DFT results

DFT-r2SCAN gives an O atom (bonded to 3 In and 1 Zn; 2.86 Å from the defect) at interstitial H (charge -1; as a hydroxyl; nearest metals Zn at 2.5 Å, In at 2.6 Å, In at 2.6 Å, In at 2.7 Å and In at 3.1 Å) in a-InZnO (In:Zn = 5:1) (remark: not checked against measurements; a learned potential made the glass; it may ionize in a larger cell; metals trap two of the electrons, and in HSE06 such forms are almost never as stable as charge +1; includes a lasting rearrangement of the glass; without the cell's charged background, about 0.2 eV higher per unit of positive charge; with the core hole its sign may differ) an initial-state O 1s core-level binding energy shift relative to the O average in the defect-free film of -0.16 eV and a defect-induced initial-state shift in the O 1s binding energy of the same atom of -0.35 eV.
DFT-r2SCAN predicts that Cu migration by the vacancy mechanism in Mo3Si (Pm-3n) (on Mo's site, paired with a vacancy of Mo) (remark: not checked against measurements; an upper bound; activation energies built on it missed their lab check) has an E_m (3D) of 2.28 eV and an energy of the highest solute–vacancy exchange transition state above the lowest-energy solute–vacancy pair of 0.90 eV.
PBE0-D3(BJ)/SMD//B3LYP-D4 with no outer waters predicts that the reaction [Mo(H2O)6]³⁺ + C2O4²⁻ ⇌ [Mo(C2O4)(H2O)4]⁺ + 2 H2O in aqueous solution (ligand, in any protonation state: oxalate) (remark: the same calculation in ωB97M-V/SMD missed its lab check; the method's mean absolute error on like measurements is 10.0 log units) has a log10 of the complex formation constant at 25 °C of 24.7.
RPBE//rev-vdW-DF2 gives CH3CH2OH(a) → CH2CH2OH(a) + H(a) on Ru(0001) precovered with 1.3 2,3-dimethylbutadiene/nm² (1.59 nm² cell, dmbd: 2,3-dimethylbutadiene) (remark: the clean surface's cell may differ in width) a TS energy shift, covered minus clean surface, gas-referenced of 0.23 eV.
LAK ΔSCF on r²SCAN geometries gives an O atom (neighbours Ga at 2.02 Å (which has 5 O), In at 2.11 Å (4 O), In at 2.14 Å (5 O); 2.54 Å from the defect) at an O vacancy (charge 0; the missing O was bonded to 2 In and 2 Ga; nearest metals Ga at 1.6 Å, In at 2.0 Å, In at 2.2 Å, Ga at 2.2 Å and Zn at 3.5 Å) in amorphous In-Ga-Zn oxide (In:Ga:Zn = 2:3:1) (remark: not checked against measurements; a learned potential made the glass) an O 1s XPS binding energy shift vs. the mean over O atoms in the defect-free film of -0.26 eV.
r²SCAN+rVV10 predicts that one Hf atom on free-standing nanoporous graphene with a F-terminated one-ring pore (6 C atoms removed, 6 rim atoms each bonded to one F) (remark: this method missed its lab check) has a saddle-point energy for permeation relative to the free atom of -1.81 eV, an energy change on moving one Hf atom from the bulk to the transition state for crossing the sheet of 4.88 eV and an energy at the through-sheet saddle point with respect to an adatom on the defect-free sheet of -0.17 eV.
r²SCAN+rVV10 predicts that the band of the antisymmetric Ru-O stretch of O bonded to Ir and Ru (one mode per cell) at the reacting site after the step RuO4 → RuO3* + O* on pristine Ir(111) slab (1.0 nm² cell) (remark: not checked against measurements; the product may have lower forms) has an infrared band strength per cell for out-of-plane polarisation of 0.0 km/mol.
ωB97X-D3(BJ) gives the gas-phase silylation Pt(MeCp)(CH3)3 + SiH4 → Pt(MeCp)(SiH3)(CH3)2 + CH4 a Δ_rS(298 K, 1 bar) of -6.8 J/(mol K).
PBEsol on HSE06 geometries predicts that the S–C complex (S_O–C_Si) in alpha-quartz silica (charge -1, spin 1/2, about C1 symmetry, nucleus: S with 1 Si at 1.97 Å, part of the defect, 3.05 Å from the atom with the most spin) (remark: a lower, rearranged state exists) has a ³³S quadrupolar coupling constant C_Q of -16.2 MHz and a spin density integrated over the atom's Voronoi cell of 0.009 electrons.
optB88-vdW on rev-vdW-DF2 geometries gives an ordered monolayer of the thiol C8H18S (R-SH → RS* + H*, R = octyl, H* on a surface anion) on bare tetragonal SrTiO3(001), TiO2-ended (remark: not checked against measurements; a small difference, which magnifies errors; at one density or more, protons moved, so the layer isn't quite the equation's product) a reaction energy per additional molecule as coverage goes from 3.30 to 4.95 nm⁻² (negative if favourable) of -2.0 eV.
DFT-HSE06 gives Zn on Ga's site next to a vacancy of As in zinc-blende GaAs (F-43m) (in its lowest form at each charge) a lowest eigenvalue of the elastic dipole tensor in charge state 0 (positive for lattice expansion) of -10.8 eV, an intermediate eigenvalue of the elastic dipole tensor in charge state 0 (positive for lattice expansion) of -1.9 eV and a P_1 in the 0 charge state (elastic dipole principal values ordered P_1 ≥ P_2 ≥ P_3, positive for dilatation of the crystal) of -0.1 eV.
DD-RSH-CAM gives Li on Ga's site in Ga7AlAs8 (F-43m) (an ordered alloy, on the 24g site with 4 As neighbours at a mean 2.46 Å) (remark: spin-orbit coupling matters here, and is left out; may be too deep) a (−1/−2) thermodynamic transition level above the valence band edge of 0.43 eV and a (−1/−2) thermodynamic transition level below the conduction band edge of 1.27 eV.
DFT-HSE06 gives C on S's site in free-standing monolayer WS2 (2H) under 2% biaxial compression a most positive thermodynamically stable charge of 0.00 e and a q_min (stable charge states) of -1 e.
DFT-r2SCAN gives the Si–N complex (Si_La–N_O) in A-lanthanum oxide (charge 0, on the O site with 4 La at 2.37 to 2.45 Å) a net Bader charge of one oxygen atom located 2.1 Å from the centre of the defect of -1.52 e, an O Bader charge averaged over 2 atoms located 2.2 Å from the center of the defect of -1.56 e, a net Bader charge of one lanthanum atom located 2.8 Å from the centre of the defect of 2.05 e, a La Bader charge averaged over 2 atoms located 3.1 Å from the center of the defect of 2.07 e, an O Bader charge averaged over 2 atoms located 3.4 Å from the center of the defect of -1.40 e and a net Bader charge of one oxygen atom located 3.5 Å from the centre of the defect of -1.36 e.
rev-vdW-DF2 predicts that an individual Pt atom on an uncovered RuO2(110) substrate (remark: the same calculation in r2SCAN+rVV10 missed its lab check on barriers; the search for paths was incomplete; a saddle lies slightly off the traced path) has an activation energy for adatom hopping along the easiest direction of 0.831 eV and an adatom migration barrier for hopping in the second most favourable direction of 0.896 eV.
r²SCAN+rVV10 gives the band of the symmetric N-C stretch of CH3 bonded to N (one mode per cell) at the reacting site after the step SiMe3(NMe2) → SiMe3* + NMe2* on clean monoclinic ZrO2(-111) surface (1.3 nm² cell) (remark: the product may have lower forms) a mean internuclear distance r of the bonds taking part in the stretch of 1.472 Å and an axial component of the bond's Cartesian interatomic force constant of 16.8 eV/Å².
ωB97M-V/SMD//B3LYP-D4 predicts that the aqueous Hf(OH)3-OHf(OH)3 + HF reaction (Hf–O cleavage, HfO2 cluster model) (2 further explicit waters, etchant at 1 mol/L, a path on which the metal first binds the new group) (remark: this method missed its lab check; the change with temperature is unreliable; the metal has fewer neighbors than in many solids, so may react far more easily than its film; the metal may hold too few waters; ωB97M-V's barriers on metals are below measured ones; forms with a further bridge, which can be much lower, were left out) has an overall free-energy barrier ΔG‡ (80 °C, largest climb from the reactants or any earlier minimum) of 53.9 kJ/mol and a log10(k_Eyring/s⁻¹) per bond at 80 °C with 1 mol/L etchant of 4.9.
RPBE+D4 gives diffusion of the interstitial N in bulk NiAl (remark: the same calculation in r2SCAN missed its lab check) a diffusion barrier of 0.48 eV.
DFT-HSE06 predicts that B on N's site next to Be on B's site in h-BN (P63/mmc) (at the measured lattice, charge 0, spin 1/2, about Cs symmetry, nucleus: N with 3 B at 1.49 Å and 1 Be at 1.92 Å, 3.6 Å from the atom with the most spin) has a p-orbital spin population in the atom's PAW sphere of 0.005 electrons.
RPBE on rescaled r²SCAN geometries gives Br trapped at a vacancy of Al in TiAlN2 (I41/amd) (remark: not checked against measurements; the small cell strains the interstitial, raising its energy; the lone vacancy reconstructs, with one Ti atom moved from its own site to a site of Al) a log₁₀ c_v for 50% Br trapping at 100 °C (c_v in vacancies per host atom) of -25.9, a log₁₀ c_v for 50% Br trapping at 400 °C (c_v in vacancies per host atom) of -14.3 and a log₁₀ c_v for 50% Br trapping at 800 °C (c_v in vacancies per host atom) of -8.9.
PBEsol ΔSCF on r²SCAN+rVV10 geometries predicts that a C atom (bonded to H and 2 O, and to O of the surface) of intact adsorbed HCOOH on hydroxylated bixbyite In2O3(111), with 3.4 bridging OH per nm² (coverage 0.56 per nm²) (remark: not checked against measurements; at best metastable, as a reacted form is lower) has a ΔBE(C 1s) vs. C bonded to H and 2 O in HCOOH(g) of -2.76 eV.
r²SCAN+rVV10 predicts that a single hafnium atom on the (111) face of rhodium (remark: this method missed its lab check on barriers; the slab's magnetism may be an artefact) has an activation energy for adatom hopping along the easiest direction of 0.327 eV.
PBEsol on r²SCAN geometries predicts that Bi replacing N (Bi_N) in tetragonal Ta4N5 (I4/m) (the lowest of the inequivalent sites, rich limits set by the pure elements or spontaneous vacancies, ignoring other compounds) (remark: not checked against measurements) has a solution energy of Bi under Ta-rich conditions, relative to bulk Bi of 6.42 eV and a solution energy of Bi under N-rich conditions, relative to bulk Bi of 8.69 eV.
PBEsol on r²SCAN+rVV10 geometries gives polar o-phase (Pca21) Hf0.5Zr0.5O2(001) with RuAl(110) top and bottom contacts shorted together (8 cation planes thick, ordered alloy, CsCl-type RuAl strained to fit the film, abrupt single-domain model, polarization counted from cubic fluorite, with 1/2 O added for each outermost cation at its top interface, polarized toward the top interface) (remark: not checked against measurements; includes any change in the interface's reconstruction) an uncorrected oxygen incorporation energy at the stoichiometric interface with respect to O2 at 0 K of -3.73 eV per O added.